First-principles data

r2SCAN + transition-state theory with a kT/h prefactor predicts that an N dangling bond (backed by three Ga) near the interface of SiO2 on the polar faces of GaN (0.9 Å into the GaN from interface 2, the N face, (000-1), of GaN against SiO2, total charge 0, reaction: N-H + H′2 → N-H′ + HH′) (remark: one path at one site in one model; not checked against measurements) has a lg(k$_f$/s⁻¹), ZPE-corrected, at 125 °C of -18.2, a lg(k$_f$/s⁻¹), ZPE-corrected, at 400 °C of -5.3, a log10 k$_r$ (s⁻¹, ZPE-corrected, T = 125 °C) of -18.2 and a log10 k$_r$ (s⁻¹, ZPE-corrected, T = 400 °C) of -5.3.

HSE06 on r2SCAN geometries predicts that an O atom (bonded to 2 In and 2 Zn; 3.68 Å from the defect) at an O vacancy holding one H (charge +1; as H on metal; the missing O was bonded to 1 In, 1 Ga and 1 Zn; nearest metals Ga at 1.8 Å, Zn at 2.3 Å, In at 2.6 Å, Ga at 3.2 Å and Zn at 3.3 Å) in a-InGaZnO (In:Ga:Zn = 1:2:1) (remark: such values missed their lab check; a learned potential made the glass) has a ¹⁷O quadrupole coupling C_Q (eQV_zz/h) of -1.01 MHz.

r2SCAN+rVV10 gives the ligand transfer O* + CF4 → O-CF3* + F*, which hands F to a top Si atom (originally bonded to 4 O) on amorphous SiO2 with 1.4 free OH per nm² (1.45 nm² cell) (remark: one patch of a glass that a learned potential made; the site is in a strained three-membered ring; the surface is metastable, as it has a lower form) a net Bader charge on the reacting Si atom at the saddle point of 3.36 e, a net Bader charge on the reacting O atom at the saddle point of -1.30 e, a net Bader charge on the reacting C atom at the saddle point of 2.53 e and a net Bader charge on the reacting F atom at the saddle point of -0.75 e.

HSE06 predicts that an As dangling bond backed by one each of As, Ga and In, with a NH$_2$ group added, near the interface of Al$_2$O$_3$ on As-terminated In$_{0.5}$Ga$_{0.5}$As(001) (1.3 Å into In$_{0.5}$Ga$_{0.5}$As from its As-terminated (001) underside, which forms interface 2 with Al$_2$O$_3$) (remark: one site in one model; shallow levels aren't counted; a lower structure may be missing; the passivant also bonds to other atoms; its depth differs with its charge) has a q (E$_{VBM}$ ≤ E$_F$ ≤ E$_{CBM}$, In$_{0.5}$Ga$_{0.5}$As) of 0.00 e.

r2SCAN+rVV10 gives the band of the O-H stretch of hydrogen-bonded OH bonded to two Hf (3 modes per cell) at the reacting site before the step N-H* + HfCl4 → N-HfCl3* + HCl on monoclinic HfO$_2$(001) after amination, bearing bridging NH$_2$ at 3.8 nm⁻² and bridging OH at 3.8 nm⁻² (cell area 1.1 nm²) (remark: not checked against measurements) an absolute IR intensity A per cell (E-field perpendicular to the surface) of 4.7 km/mol.

RPBE on r2SCAN geometries gives vacancy-mediated migration of In in MoP in #187 (Mo-substitutional, in a pair with V_Mo, rich limits at Δμ$_i$ = 0 or zero vacancy formation energy, whichever is reached first, without other compounds) (remark: the same calculation in r2SCAN missed its lab check; a structure wasn't relaxed in its final electronic state; a saddle isn't fully relaxed; diffusion in real samples may be far faster) an activation energy of diffusion with equilibrium vacancies, Mo-rich of 5.47 eV and an activation energy of diffusion with equilibrium vacancies, P-rich of 4.22 eV.

rev-vdW-DF2 with spin-orbit coupling predicts that a 0°-aligned CdI$_2$ bilayer with AbC-BcA stacking order (stacking listed bottom to top, anions in uppercase) (remark: not checked against measurements) has a calculated E$_g$ of 1.80 eV.

PBEsol predicts that an interstitial Au atom in beta-Si$_3$N$_4$ (charge state +1) has an on-site force constant of Au along the softest direction of 2.3 eV/Å², an on-site force constant of Au along the intermediate principal axis of 9.1 eV/Å² and a largest eigenvalue of the on-site force-constant matrix of Au of 9.1 eV/Å².

transition-state theory on rev-vdW-DF2//r2SCAN+rVV10 predicts that the reaction N-H* + AlHMe2 → N-AlMe2* + H2 (first ligand exchange) on AlN(10-10) with Al-NH$_2$ and N-H surface groups, one on each top Al and N atom (0.93 nm² surface cell) (remark: r2SCAN+rVV10 missed its lab check on barriers) has a log10(k/s⁻¹) from the adsorbed state at 100 °C of 3.6, a log10(k/s⁻¹) from the adsorbed state at 200 °C of 5.6, a log10(k/s⁻¹) from the adsorbed state at 300 °C of 6.9 and a log10(k/s⁻¹) from the adsorbed state at 400 °C of 7.8.

r2SCAN on HSE06 geometries predicts that Au on In's site in bixbyite In2O3 in Ia-3 (charge +1, spin 1/2, on the In site with 6 O at a mean 2.18 Å, about Ci symmetry, nucleus: O with 3 In at 2.13 to 2.20 Å and 1 Au at 2.27 Å, 2.27 Å from the atom with the most spin, mean of 2 alike) (remark: this charge is never the stable one) has an eQV_zz/h at the ¹⁷O nucleus of -3.19 MHz and a spin density integrated over the atom's Voronoi cell of 0.239 electrons.

harmonic transition-state theory on rev-vdW-DF2 predicts that the reaction [CH3][N]1[Si]2[N]([CH3])[C]12[CH3]* → cyclo[C(CH3)N(CH3)SiN(CH3)]* on Ni/Si-terminated NiSi(010) (axes b < a < c) (remark: this method missed its lab check on barriers; further bonds break past the saddle) has a log10 of the forward rate constant in s⁻¹ at 200 °C of 9.0, a log10 of the forward rate constant in s⁻¹ at 300 °C of 9.6, a log10 of the forward rate constant in s⁻¹ at 400 °C of 9.9 and a log10 of the reverse rate constant in s⁻¹ at 300 °C of 12.7.

optB88-vdW//rev-vdW-DF2 gives the reaction CH3CH(CH3)OH* → CH3CH(CH3)O* + H* on Ir(111) precovered with 2.5 Me-amd per nm² (1.61 nm² cell, Me-amd: N,N'-dimethylacetamidinate) (remark: the same calculation in rev-vdW-DF2 missed its lab check on clean surfaces' barriers) an activation energy (E$_a$) relative to the adsorbed reactant state of 0.75 eV.

DD-r2SCAN predicts that a pair made of Y substituting for Ca and O substituting for F in fluorite CaF$_2$ (minimum-energy configuration at every charge state) (remark: not checked against measurements) has an E(+1/0) - E$_{VBM}$ of 5.75 eV, a pressure coefficient of the (+1/0) transition level relative to the valence band maximum of -12 meV/GPa and a pressure coefficient of E$_C$ − ε(+1/0) of 83 meV/GPa.

LAK on r2SCAN geometries gives an In atom (bonded to 4 O; to 5 O without the defect; 3.68 Å from the defect) at an O vacancy (charge 0; the missing O was bonded to 3 Ga; nearest metals Ga at 1.4 Å, Ga at 1.6 Å, Ga at 2.3 Å, In at 3.2 Å and In at 3.7 Å) in amorphous In-Ga oxide (In:Ga = 1:2) (remark: such values missed their lab check, which had only other elements; a learned potential made the glass; includes a lasting rearrangement of the glass) a QCC C_Q for In-115 of -347 MHz.

rev-vdW-DF2//r2SCAN+rVV10 predicts that the reaction GaH2* + F* + SiH4(g) → GaH3* + SiH3F(g) at a top Ga atom (originally bonded to 5 F) on GaF3(01-12) at its fivefold site (2.01 nm² cell) (remark: not checked against measurements; a state may be metastable) has a ligand uptake energy (negative = exothermic) of 0.03 eV.

PBEsol ΔSCF on r2SCAN+rVV10 geometries predicts that an N atom (bonded to 2 C and Ti; N-C 1.45 Å, N-Ti 1.94 Å) of intact adsorbed Ti(NMe2)4 on pristine copper (111) substrate (at a coverage of 0.67/nm²) (remark: its lab check passed, but had no case like this; the hole is probably overscreened in this small cell; a charge-transfer final state, so the main line may lie higher) has a N 1s core-level binding energy (CLBE, Fermi-level reference, aligned to one measured peak) of 398.28 eV.

r2SCAN + T-matrix and Boltzmann transport predicts that interstitial F in α-Ga2O3 in R-3c (charge -1, no free-carrier scattering, 1e20 defects/cm³, averaged over directions) (remark: this method missed its lab check on dopants that give free carriers; the defect's scattering is probably a little low) has a phonon thermal conductivity at 300 K including only the defect's force-constant perturbation and not its mass of 15.4 W/m·K.

r2SCAN gives an O atom (bonded to 1 In, 1 Ga and 1 Zn; 2.13 Å from the defect) at interstitial H (charge +1; as a hydroxyl; nearest metals Zn at 2.4 Å, In at 2.7 Å, In at 2.7 Å, Zn at 2.9 Å and Zn at 3.0 Å) in a-InGaZnO (In:Ga:Zn = 2:1:3) (remark: such values missed their lab check; a learned potential made the glass) a ¹⁷O quadrupole coupling C_Q (eQV_zz/h) of 4.12 MHz and an EFG asymmetry parameter η of 0.52.

HSE06 on r2SCAN geometries predicts that an O atom (neighbours Zn at 2.04 Å (which has 4 O), In at 2.15 Å (5 O), In at 2.18 Å (5 O), In at 2.18 Å (3 O); 2.98 Å from the defect) at an O vacancy with one H 2.5 Å away (charge 0; as H on metal; the missing O was bonded to 3 In; the metals nearest to the vacant site are In at 2.1 Å, In at 2.1 Å, In at 2.2 Å, Zn at 2.9 Å and Ga at 3.5 Å) in non-crystalline InGaZnO$_4$ formed by cooling at 3 kelvin per picosecond (remark: a learned potential made the glass; it may ionize in a larger cell; this form is never the stable one in HSE06) has a s-projected atomic spin population (PAW sphere) of 0.009 electrons and a p-projected spin density integrated over the atomic PAW sphere of 0.040 electrons.

r2SCAN+rVV10 gives the MoSi$_2$(110)/w-Al$_{0.86}$Sc$_{0.14}$N(0001)/MoSi$_2$(110) heterostructure under short-circuit boundary conditions (8 cation planes thick, ordered alloy with zigzag chains of the rarer cation, tetragonal MoSi2 strained to fit the film, abrupt single-domain model, at the interface that the polarization points toward) (remark: not checked against measurements; the electrode is strained by up to 7.5%; an electrode reconstructed) an interlayer spacing between the last cation layer of the film and the first electrode layer of 2.49 Å, a rumpling of the electrode's first atomic plane of 0.30 Å, an areal charge density σ of the nearer electrode half from Bader analysis of -4.64 e/nm², an average net Bader charge of the outermost N in the film of -2.31 e and a maximum N–cation rumpling at the film's termination (positive for N outward) of -0.43 Å.

detailed balance with unit sticking on rev-vdW-DF2 predicts that Al(CH3)Cl2 adsorbed on Al-terminated D023-ZrAl3(110) (remark: this method missed its lab check on binding energies) has a log10(k$_{des}$/s⁻¹) at 200 °C of -2.8, a log10(k$_{des}$/s⁻¹) at 300 °C of 0.6 and a log10(k$_{des}$/s⁻¹) at 400 °C of 3.0.

r2SCAN predicts that an O atom (bonded to 1 In and 3 Zn at 1.97 to 2.09 Å) in amorphous indium-zinc oxide (1:3 In:Zn) (no defects, quench #7) (remark: such values missed their lab check; a learned potential made the glass) has a ¹⁷O quadrupole coupling C_Q (eQV_zz/h) of 3.53 MHz and an EFG asymmetry parameter η of 0.48.

optB88-vdW//rev-vdW-DF2 predicts that the reaction Cu(hfac)(cod)* + H* → Cu(cod)* + Hhfac* on Al/Cu-terminated θ-CuAl2(101) (Hhfac: hexafluoroacetylacetone (enol), cod: 1,5-cyclooctadiene, hfac: hexafluoroacetylacetonate) (remark: this method puts whole depositions too far uphill) has a reaction energy E$_{rxn}$, non-interacting separate adsorbates of 0.23 eV.

RPBE//rev-vdW-DF2 predicts that the reaction RhO(hfac)* → Rh(hfac)* + O* on Rh(100) (hfac: hexafluoroacetylacetonate) has an activation energy (E$_a$) relative to the adsorbed reactant state of 0.45 eV.